Computed values

crystal; space group; theory; incompressibility [GPa]
Rb2AuI; R-3m; GAM; 10
cadmium mercury beryllium telluride Cd2HgBe2Te5; R3m, #160; DFT (PBEsol); 46